{"formula": "rhombohedral perovskite LaAlO3", "case": "face: (0 1 2)", "xc": "GGA-PBEsol", "{012} Wulff area fraction [%]": 0.0}